Simulation summary

[ωB97X-D3(BJ)] gaseous AuF2⁺, triplet, cation of: gold difluoride: gold–fluorine distance (centre to ligand) = 1.838 Å, F–Au–F interatomic angle = 180 °